{"formula": "tetragonal YNi2Si2", "sg": "I4/mmm", "case": "In replacing Si, 1 in 10", "xc": "PW91", "remark": "doubtful: it includes the strain energy of another functional's geometry", "substitution energy [eV]": 1.92}
{"formula": "rhombohedral GeSi9", "sg": "R3m", "case": "Bi replacing Ge, 1 in 4", "xc": "DFT (r2SCAN)", "substitution energy [eV]": 1.87}
{"formula": "monoclinic SrTiGeO5", "sg": "P2_1/c", "case": "Ga replacing Ge, 1 in 4", "xc": "DFT (PBEsol)", "substitution energy [eV]": 1.78}
{"formula": "HgZnSeTe", "sg": "R3m", "case": "In substituting for Hg, 1 in 7", "xc": "DFT (PBEsol)", "remark": "doubtful", "substitution energy [eV]": -0.15}